First-principles data

the Ti-Al-Co-Cu compound TiAl$_{3}$Co$_{2}$Cu$_{4}$ (space group Amm2, orthorhombic) was studied in r²SCAN, where its computed band gap equals 0.0 eV.

The (100) surface of scandium indium aluminum nitride ScIn$_{3}$AlN$_{5}$ (space group Imm2, orthorhombic) (6.9 Å thick film) was studied in GGA-PBEsol, where its computed band gap equals 0.6 eV.